r2SCAN+rVV10 gives Co₃FeMnNi₂Pt in P2/m, #10 (remark: doubtful: it includes the strain energy of another functional's geometry) a ΔH_mix relative to Fe₂Co₃PtNi₂ (Cmmm) and Mn₂Co₃PtNi₂ (Cmmm) of -6.479 meV/atom.